DFT results

Within DFT-r2SCAN, TaMnPt$_6$ intermetallic (No. 123) is found to have a magnetization M of 0.00 μB/atom.
ScRu$_5$Ga$_4$ intermetallic (No. 123) was studied in DFT-r2SCAN, where its magnetization M equals 0.06 μB/atom.
strontium titanium vanadium oxide (Sr$_3$TiV$_2$O$_9$) (No. 5) was studied in r²SCAN+U, where its magnetization M equals 0.00 μB/atom.
Within DFT-r2SCAN, LaY4 (Cmmm) is found to have a magnetization M of 0.00 μB/atom.
sodium plutonium selenide (Na$_2$PuSe$_3$) (No. 12) was studied in r²SCAN+rVV10, where its magnetization M equals 0.00 μB/atom.
CaY$_3$Ir intermetallic (No. 11) was studied in DFT-r2SCAN, where its magnetization M equals 0.10 μB/atom.
Within r²SCAN+U, lutetium plutonium oxide (LuPu$_2$O$_6$) (No. 71) is found to have a magnetization M of 0.78 μB/atom.
rubidium neptunium oxide (Rb$_2$NpO$_3$) (No. 36) was studied in DFT-r2SCAN, where its magnetization M equals 0.50 μB/atom.